monoclinic HfO₂ in P2₁/c, Y_Hf–Zr_Hf center, charge +1, spin 1, about C1 symmetry, nucleus: O with 2 Hf at 2.15 to 2.17 Å and 1 Y at 2.37 Å, with the most spin by HSE06 → principal component of A(¹⁷O) with the smallest absolute value 37.5 MHz, oxygen-17 hyperfine interaction tensor eigenvalue with the middle absolute value 38.1 MHz, oxygen-17 hyperfine interaction tensor eigenvalue farthest from zero -142 MHz, core-polarization contribution to the ¹⁷O isotropic hyperfine coupling constant 50.9 MHz
periclase (MgO), Sc_Mg–V_O center, charge 0, spin 1/2, about C2v symmetry, nucleus: O with 6 Mg at 2.09 to 2.13 Å, 3.61 Å from the atom with the most spin, mean of 4 alike by HSE06 → principal component of A(¹⁷O) with the smallest absolute value -9.15 MHz, oxygen-17 hyperfine interaction tensor eigenvalue with the middle absolute value -9.26 MHz, oxygen-17 hyperfine interaction tensor eigenvalue farthest from zero -12.9 MHz, core-polarization contribution to the ¹⁷O isotropic hyperfine coupling constant 0.66 MHz